When Co₂ZrHfMg₃Ba₂ (Pm, no. 6) is calculated with PBE, the calculated energy band gap is 0.0 eV.
We ran GW (G0W0@PBE) on ScInN2 (R-3m) and found that its calculated energy band gap is 2.9 eV.
When a (0001)-oriented slab of bismuth (Bi) (≈8 Å thick, Bi → Sb substitution at the outermost Bi sites) is calculated with PBE+D3(BJ)+SOC, the calculated energy band gap is 0.0 eV.
When VNbTa₄N₆ (P-6, no. 174) is calculated with rSCAN, the calculated energy band gap is 0.0 eV.
When a HfSr₂SiO₆(110) slab (Fm-3m, no. 225) (thickness t = 10.9 Å) is calculated with r2SCAN, the calculated energy band gap is 1.8 eV.
We ran PBE+D4 on BiSb₃Se₂TeS₃ (Cm, no. 8) and found that its calculated energy band gap is 0.2 eV.
When a scheelite-type zirconium germanate(001) slab (thickness t = 7.9 Å) is calculated with HSE06, the calculated energy band gap is 5.6 eV.
When ordered GaSb₀.₅P₀.₅ (P-4m2, no. 115) is calculated with PBE0@PBE, the calculated energy band gap is 1.4 eV.